1. In4SnS4 (space group Pa-3): r2SCAN+rVV10 number of electrons in occupied 5s states per In atom 1.0, occupied In 5s band center relative to the valence band maximum -5.07 eV, number of electrons in occupied 5p states per In atom 1.6, number of electrons in occupied 5s states per Sn atom 1.3, occupied Sn 5s band center relative to the valence band maximum -6.60 eV, number of electrons in occupied 5p states per Sn atom 2.8
2. tetragonal MgY4 (space group I4/mmm, No. 139): DFT (r2SCAN) atomic volume 31 Å³/atom